DFT results

compound & symmetry & theory & result & expt. \\
\hline
L12-ordered Fe$_{3}$Pt & - & DFT-r2SCAN & magnetization 2.08 T; DOS spin polarization at E$_{F}$ -77 % & saturation moment per atom 2.2 μB (Cu3Au (L1_2) type, ordered, extrapolated to 0 K, magnetization) \\
CoNi$_{5}$Pt$_{2}$ & #139 & DFT-r2SCAN & magnetization 0.77 T; DOS spin polarization at E$_{F}$ -65 % & - \\
AlFeMnTi & #216 & DFT-r2SCAN & magnetization 0.87 T; DOS spin polarization at E$_{F}$ 15 % & - \\
Sc3ZnN & Cmcm & DFT-r2SCAN & magnetization 0.11 T; DOS spin polarization at E$_{F}$ -41 % & - \\
CaNiO$_{12}$P$_{3}$Ti & #161 & r2SCAN+U & magnetization 0.051 T; DOS spin polarization at E$_{F}$ 100 % & - \\
Fe$_{2}$Pd$_{3}$Pt$_{2}$ & #12 & DFT-r2SCAN & magnetization 0.96 T; DOS spin polarization at E$_{F}$ -63 % & - \\
Pt$_{2}$Sc$_{3}$Y$_{2}$ & #12 & DFT-r2SCAN & magnetization 0.14 T; DOS spin polarization at E$_{F}$ 33 % & - \\
Sr4Ca5 & I4/mmm & DFT-r2SCAN & magnetization 0.036 T; DOS spin polarization at E$_{F}$ -20 % & - \\
BiCLa$_{4}$Sn & #63 & DFT-r2SCAN & magnetization 0.025 T; DOS spin polarization at E$_{F}$ 34 % & - \\
MnPaF6 & R-3 & r2SCAN+U & magnetization 0.46 T & - \\
Ag$_{6}$Cu$_{3}$F$_{14}$ & #143 & DFT-r2SCAN & magnetization 0.18 T; DOS spin polarization at E$_{F}$ -100 % & - \\
CsCl-type PuRu & #221 & DFT-r2SCAN & magnetization 1.28 T; DOS spin polarization at E$_{F}$ 65 % & - \\
Al$_{2}$SbY$_{5}$ & #140 & DFT-r2SCAN & magnetization 0.10 T; DOS spin polarization at E$_{F}$ 55 % & - \\
AsMnO$_{6}$Zn & #163 & r2SCAN+U & magnetization 0.26 T; DOS spin polarization at E$_{F}$ 100 % & - \\
AgLaYZn & #99 & DFT-r2SCAN & magnetization 0.021 T; DOS spin polarization at E$_{F}$ -10 % & - \\
Fe$_{2}$Ni$_{2}$Pd$_{3}$ & #12 & DFT-r2SCAN & magnetization 1.13 T; DOS spin polarization at E$_{F}$ -65 % & - \\